- CH4 adsorbed on hydroxylated bixbyite In2O3(111), with 3.4 bridging OH per nm², coverage 0.56 per nm², intact: r2SCAN+rVV10 shortest nonbonded distance from adsorbate H to surface In 3.13 Å, largest change in C-H bond length on adsorption 0.004 Å